Calculated properties

| Formula | Symmetry | Case | Method | Remark | Result |
|---|---|---|---|---|---|
| beta-Si3N4 | - | C_Si-Ge_Si, N↑ − N↓ equivalent to 0 μB at q = -2 and 1 μB at q = -3, higher-lying local minimum at q = -2 | DFT (r2SCAN) | one charge is never the lowest (negative U) | generalized coordinate change ΔQ, charge states -2/-3 5.32 amu^½ Å; max. atomic displacement, -2/-3 0.90 Å |
| zinc-blende ZnTe | - | point defect H_Te, defect charge +1, off-center H resembling an interstitial next to a vacancy, scattering by free carriers excluded, 1e20 defects per cm³ | r2SCAN + T-matrix and Boltzmann transport | this method missed its lab check on dopants that give free carriers | lattice thermal conductivity at 300 K with defect scattering from the mass difference only 14.4 W/m-K |
| HfN | Fm-3m, #225 | vacancy-mediated migration of Y, Hf-site substitutional–vacancy pair, vacancy also on the Hf site | PBEsol on r2SCAN geometries | not checked against measurements; activation energies built on it missed their lab check | 3D migration barrier 4.83 eV; E_saddle,max (solute hops) − E_min (solute–vacancy pair) 4.41 eV |
| gas-phase abstraction Rh(C2H4)2(acac) + Cl → Rh(CH3C(O)CHC(CH2)O)(C2H4)2 + HCl | - | acac: acetylacetonate | ωB97M-V//ωB97X-D3(BJ) | this method missed its lab check on transition metals' reaction enthalpies | ΔH_rxn at 298 K -35.4 kJ/mol; ΔrG(100 °C, 1 bar) -44.6 kJ/mol; ΔrG(200 °C, 1 bar) -47.6 kJ/mol; ΔrG(300 °C, 1 bar) -50.7 kJ/mol; ΔrG(400 °C, 1 bar) -53.8 kJ/mol |
| H2O2 adsorbed on O-precovered Ir(111) with 9.7 O atoms per nm² | - | slab cell with a surface area of 1.03 nm² | rev-vdW-DF2 | this method missed its lab check on clean surfaces; the layer rearranges into a higher form than its reference, and a lower one may exist; the search may have missed a lower arrangement of the layer | ΔE_ads (negative for stable adsorption) -0.36 eV; ΔE_ads relative to the clean surface (positive = weaker adsorption) 0.30 eV |
| Mo | Im-3m, #229 | pair of substitutional ruthenium atoms on the Mo sublattice, 108-site supercell, pair separation 2.95 Å, lattice-site separation 3.15 Å, 4 common host neighbors | DFT (r2SCAN) | this method missed its lab check on indium's pairs in Cu and Ag | binding energy (positive for attraction) 0.086 eV |
| wurtzite GaN | P63mc | Be on Ga's site next to a vacancy of N, charge +2, Cs symmetry, local vibrational mode: the highest of 5 | DFT (r2SCAN) | - | fractional contribution of the defect's beryllium atom to the kinetic energy of the mode 0.54; kinetic energy distribution (KED) fraction for the more strongly contributing of 2 N atoms located 1.69 Å from the defect Be 0.14; kinetic energy distribution (KED) fraction for the more weakly contributing of 2 N atoms located 1.69 Å from the defect Be 0.14; normalized kinetic energy distribution (KED) weight in the mode for a neighboring N atom 1.71 Å away from the defect's Be 0.02; angle of the mode eigenvector to the crystallographic c axis at the defect's beryllium atom 90 degrees |
| hydrogen-passivated Si(100)-2×1 surface with one hydrogen atom on each dimer atom | - | etch step Br2(g) → Br (held as an anion, near the surface but with no covalent bond to it) + Br (on a further Si and a further Si), with the surface's Si-Si parted (the first reaction of Br2 near the Si-Si back bond of (*Si)2(*SiH)SiBr), A_cell = 1.18 nm² | HSE06-D3(BJ)//r2SCAN+rVV10 | its k-points omit Γ, so the gap may be too wide | calculated E_gap (thin slab, incl. surface states, before reaction) 2.10 eV; vacuum-aligned HOMO level of the starting slab -5.71 eV; LUMO level of the slab before the etch step (E_vac = 0) -3.61 eV; calculated band gap of the thin slab at the transition state, including surface states 1.75 eV; calculated electronic gap of the thin slab model with surface-bound products, counting surface states 1.70 eV |